Computed values

crystal; system; method; remark; infrared intensity (per cell, field normal to the surface) [km/mol]
dried amorphous SiO2 with strained, exposed Si sites and 1.4 free OH/nm²; "band of the Si-O stretch of O bonded to Hf and Si (mixed with the Hf-O stretch of O bonded to Hf and Si; one mode per cell) at the reacting site after the step O-H* + HfCl4 → O-HfCl3* + HCl, cell area 1.5 nm²"; DFT (PBEsol); "not checked against measurements; one small patch, and a learned potential made the glass; the product may have lower forms"; 180
otherwise hydrogen-terminated Si(110) surface; band of the bend of GeH bonded to two Ge and two Si (2 modes per cell) at the reacting site after the step GeH3* → GeH* + H2(g) (at two bonded surface atoms (Ge-GeH3 and Ge-H)), cell area 1.3 nm²; r2SCAN+rVV10; "not checked against measurements; this method's intensities are noisy on Si and Ge, and weak ones by twofold or more; the product may have lower forms"; 0.1